First-principles data

[DD-RSH-CAM] CN4Si2 (space group Aea2), substitutional W on the Si site: nearest-neighbor W-N distance (charge state -1) = 2.01 Å, W dopant offset from the lattice site at q = -1 = 0.43 Å, nearest-neighbor W-N distance (charge state -3) = 1.78 Å, W dopant offset from the lattice site at q = -3 = 0.87 Å, nearest-neighbor W-N distance (charge state -4) = 1.78 Å, W dopant offset from the lattice site at q = -4 = 0.93 Å